DFT results

BiY3S6 (R-3, no. 148)
functional: r2SCAN+rVV10
mean atomic volume: 26.1 Å3/atom

ordered TlI0.2Br0.8 (I4/mmm, no. 139)
functional: r2SCAN+rVV10
mean atomic volume: 37.2 Å3/atom

ScCuBeP2 (P3m1)
functional: DFT (r2SCAN)
mean atomic volume: 14.9 Å3/atom

C10H12O2 (P-1)
functional: r2SCAN+rVV10
mean atomic volume: 9.1 Å3/atom

Li7N2I (R3m, no. 160)
functional: DFT (r2SCAN)
mean atomic volume: 13.8 Å3/atom

CuIr5Sc6 (Immm, no. 71)
functional: DFT (r2SCAN)
mean atomic volume: 16.6 Å3/atom

HfPuSr2O6 (C2/m, no. 12)
functional: DFT (r2SCAN)
mean atomic volume: 14.7 Å3/atom

Ag3IrY4 (R-3m, no. 166)
functional: DFT (r2SCAN)
mean atomic volume: 22.7 Å3/atom